hybrid DFT (HSE06) run on diamond cubic Si, lattice vacancy, ground-state configuration in each charge state (remark: the spin is unsure) finished: donor level (+1/0) above Ev = 0.11 eV, dε(+1/0)/dP, referenced to the VBM = -87 meV/GPa, pressure dependence of the (+1/0) level depth below EC, d(EC − ET)/dP = 69 meV/GPa
DFT (r2SCAN) run on 4H-SiC (space group P63mc), interstitial Mo, net spin 2 μB at charge +2 and 1 μB at charge +1 (remark: the spin is unsure; this method missed its lab check) finished: double donor level (+2/+1) above Ev = 0.52 eV, double donor level (+2/+1) below Ec = 2.08 eV